Formula  Space group  Method  Hole mass (harmonic mean over directions) [m_e]
SrMg2Sb2O8  R-3  AM05  2.604